DFT results

Formula & Space group & System & Theory & Result \\
\hline
PdSn4 & Ccce & +3% uniaxial strain along [100] & vdW-DF-C09 & computed band gap 0.0 eV \\
C54 TiGe2 & Fddd & +2% uniaxial strain along [100] & r²SCAN & longest Ge bond length in the first coordination shell 2.961 Å; mean lateral strain ε_lat -0.265 % \\